Calculated properties

r2SCAN+rVV10 gives C$_{10}$H$_{10}$Br$_{4}$I$_{2}$N$_{2}$O$_{2}$U (P$\bar{1}$) a d$_{NN}$(U–Br) of 2.83 Å.

r2SCAN+rVV10 gives Fr$_{2}$I$_{6}$KYb (Fm$\bar{3}$m) a d$_{NN}$(Yb–I) of 2.97 Å, a d$_{NN}$(K–I) of 3.27 Å and a d$_{NN}$(Fr–I) of 4.41 Å.

r2SCAN predicts that Mo2Ga5 (P4/mbm) has a shortest Ga–Ga bond length of 2.65 Å and a d$_{NN}$(Mo–Ga) of 2.67 Å.

r2SCAN predicts that C$_{2}$CaCoRu (I$\bar{4}$m2) has a d$_{NN}$(Co–C) of 1.99 Å, a d$_{NN}$(Ru–C) of 1.99 Å and a d$_{NN}$(Ca–C) of 3.00 Å.

r2SCAN+rVV10 predicts that AuK$_{5}$O$_{2}$Pd (P4/mmm) has a d$_{NN}$(Pd–O) of 2.05 Å, a d$_{NN}$(K–O) of 2.50 Å and a d$_{NN}$(K–Au) of 3.70 Å.

r2SCAN+U predicts that alpha-F$_{6}$Li$_{3}$V has a d$_{NN}$(Li–F) of 1.86 Å and a d$_{NN}$(V–F) of 1.91 Å.

r2SCAN+rVV10 gives AcCeLi$_{2}$Te$_{4}$ (P2/m) a d$_{NN}$(Li–Te) of 3.07 Å, a d$_{NN}$(Ce–Te) of 3.20 Å and a d$_{NN}$(Ac–Te) of 3.29 Å.

r2SCAN predicts that Pt$_{4}$Si (I4/m) has a d$_{NN}$(Pt–Si) of 2.47 Å.